Calculations on a Li_{Cu} center in As2 Cu2 Sr1 (I4/mmm) (1 in 10) with DFT (LDA) yield an electronic DOS in a window of about ±0.4 eV centered on the Fermi energy of 0.341 states/eV per atom.
Calculations on a neutral V_{Ta} center in Al1 Ta1 (R-3m) (32-atom cell) with LAK yield an electronic DOS in a window of about ±0.4 eV centered on the Fermi energy of 0.577 states/eV per atom.
Calculations on a Pb_{Ga} center (2-fold site) in Ga5 Pd1 (I4/mcm) (1 in 20) with DFT-PBE yield an electronic DOS in a window of about ±0.4 eV centered on the Fermi energy of 0.258 states/eV per atom.
With BLYP, we obtain for Al substituting for Ir (site 1 of 2) in WIr3O8 (Immm) (1 in 6) an electronic DOS in a window of about ±0.4 eV centered on the Fermi energy of 0.447 states/eV per atom.
Calculations on a neutral H interstitial in HfTaCN (R3m) (28-atom cell) with DFT (LDA) yield an electronic DOS in a window of about ±0.4 eV centered on the Fermi energy of 0.281 states/eV per atom.
With AM05, we obtain for a neutral H_{i} center in C2 N1 Ta1 Zr2 (I4/mmm) (30-atom cell) an electronic DOS in a window of about ±0.4 eV centered on the Fermi energy of 0.268 states/eV per atom.
With DFT-PBE, we obtain for a neutral V_{Pt} center in Ni2 Pd1 Pt1 (Pmmm) (32-atom cell) an electronic DOS in a window of about ±0.4 eV centered on the Fermi energy of 1.483 states/eV per atom, a spin polarization P close to the Fermi level of -53.09 %, a M_tot per cell of 17.34 μ_B and a maximum local spin moment of 0.850 μ_B.
With DFT-PBE, we obtain for Zn substituting for Sn in Au5Sn (R32) (1 in 4) (remark: doubtful) an electronic DOS in a window of about ±0.4 eV centered on the Fermi energy of 0.307 states/eV per atom.
Calculations on Ti2Mo2CN (I-4m2) with DFT-PBEsol yield an electronic DOS in a window of about ±0.4 eV centered on the Fermi energy of 0.697 states/eV per atom.
With DFT-PBEsol, we obtain for Si substituting for B (next to 4 As) in InB2PAs2 (P3m1) (1 in 8) an electronic DOS in a window of about ±0.4 eV centered on the Fermi energy of 0.198 states/eV per atom.
With GFN1-xTB (tight binding), we obtain for a neutral Si interstitial in Si3C (P-4m2) (32-atom cell) an electronic DOS in a window of about ±0.4 eV centered on the Fermi energy of 0.100 states/eV per atom.
Calculations on a neutral H_{i} center in MgCu2-type SrPt2 (24-atom cell) with DFT-r2SCAN yield an electronic DOS in a window of about ±0.4 eV centered on the Fermi energy of 0.507 states/eV per atom.